Calculated properties

ordered ScGa0.5Al0.5 (P4/mmm)
functional: r²SCAN
Sc-3d N(E_F) per eV per Sc atom: 0.56
Ga-4s N(E_F) per eV per Ga atom: 0.041
Ga-4p N(E_F) per eV per Ga atom: 0.13
Al-3p N(E_F) per eV per Al atom: 0.11

C17H10AgF5N4O2 (P-1)
functional: r2SCAN + SOC
spin-splitting energy ΔE (VB): 0.00 meV
spin-splitting parameter α of the valence band: 0.00 eV Å
conduction-band spin splitting Δ_c: 0.00 meV
spin-splitting strength α in the conduction band: 0.00 eV Å

TaAl (Cmcm)
functional: r²SCAN
absorption cross section per particle volume (C_abs/V) for a small sphere immersed in water, 400 to 700 nm: 12 μm²/μm³
absorption cross section per particle volume (C_abs/V) for a small sphere immersed in water, 700 to 1350 nm: 5.0 μm²/μm³

KHgI3·H2O (Pna2_1)
functional: r2SCAN+rVV10
avg. Bader vol. (K): 22.4 Å^3
avg. Bader vol. (Hg): 27.4 Å^3
avg. Bader vol. (O): 19.8 Å^3
avg. Bader vol. (H): 2.8 Å^3
avg. Bader vol. (I): 50.0 Å^3